Computed values

Compound	Case	Theory	Remark	Result
clean (0001) face of Al2O3 in the alpha phase	F atom (bonded to Al of the surface; one of 3 alike) of reacted NF3 (split into NO (with O from the slab, with no bond to the surface) and 3 × F (on Al)), coverage 0.73 × 10¹⁴ cm⁻²	r2SCAN on r2SCAN+rVV10 geometries	other products may be lower	atoms-in-molecules (AIM) charge on F in the ground state -0.81 e; final-state Bader charge of F, including the core-hole charge 0.00 e; number of electrons gained by the adsorbate on core-hole formation from Bader analysis, which overestimates the charge transfer 0.24; range of initial-state F 1s core-level shifts among like atoms (max − min) 0.36 eV
Mo(110), with half a layer of O in threefold hollows (2×1)	F atom (bonded to 3 Mo of the surface) of reacted SiF4 (split into F3Si (on O) and F (on Mo)), coverage 0.89 per nm²	r2SCAN on r2SCAN+rVV10 geometries	other products may be lower	atoms-in-molecules (AIM) charge on F in the ground state -0.73 e; final-state Bader charge of F, including the core-hole charge -0.07 e; number of electrons gained by the adsorbate on core-hole formation from Bader analysis, which overestimates the charge transfer 0.35
hydroxylated α-cristobalite SiO2(101) (single silanols, 4.9 OH/nm²)	F atom (bonded to P; one of 5 alike) of intact adsorbed PF5, coverage 0.61 × 10¹⁴ cm⁻²	r2SCAN on r2SCAN+rVV10 geometries	at best metastable, as a reacted form is lower	atoms-in-molecules (AIM) charge on F in the ground state -0.80 e; final-state Bader charge of F, including the core-hole charge 0.01 e; number of electrons gained by the adsorbate on core-hole formation from Bader analysis, which overestimates the charge transfer 0.07; range of initial-state F 1s core-level shifts among like atoms (max − min) 0.27 eV
hydroxylated monoclinic HfO2(-111), with 2.3 terminal OH and 2.3 bridging OH per nm²	F atom (bonded to Hf of the surface; accepting an H bond from O) of reacted HF (split into F (on Hf) and H (on O)), coverage 0.76 per nm²	r2SCAN on r2SCAN+rVV10 geometries	other products may be lower	atoms-in-molecules (AIM) charge on F in the ground state -0.77 e; final-state Bader charge of F, including the core-hole charge 0.00 e; number of electrons gained by the adsorbate on core-hole formation from Bader analysis, which overestimates the charge transfer 0.23
β-Si3N4(0001) slab terminated by 6.0 NH2 and 6.0 NH per square nanometer of surface	F atom (in F5Mo; bonded to Mo; 2.1 Å above the adsorbate-free surface's top heavy atom; one of 4 alike) of reacted MoF6 (split into F5H2MoN (with NH2 from the slab, with no bond to the surface) and F (on Si)), coverage 0.67 × 10¹⁴ cm⁻²	r2SCAN on r2SCAN+rVV10 geometries	other products may be lower	atoms-in-molecules (AIM) charge on F in the ground state -0.60 e; range of initial-state F 1s core-level shifts among like atoms (max − min) 0.38 eV